Simulation summary

We ran r2SCAN+rVV10 on Hf0.5Zr0.5O2 (Pca2₁) doped with Ti at 6.25% of the cation sublattice (clamped to the polar phase's (001) plane at -3% biaxial strain, in its own lowest orientation, one quasi-random Hf15Zr15Ti2O64 cell) and found that its mean Bader charge on Ti atoms is 2.35 e, its mean Bader charge on Hf atoms is 2.73 e, its mean Bader charge on Zr atoms is 2.69 e and its mean Bader charge on O atoms is -1.34 e. We ran r2SCAN+rVV10 on HfO2 (Pca2₁) doped with Ti at 6.25% of the cation sublattice (clamped to the polar phase's (111) plane at -3% biaxial strain, in its own lowest orientation, one quasi-random Hf30Ti2O64 cell) and found that its mean Bader charge on Ti atoms is 2.36 e, its mean Bader charge on Hf atoms is 2.72 e and its mean Bader charge on O atoms is -1.35 e.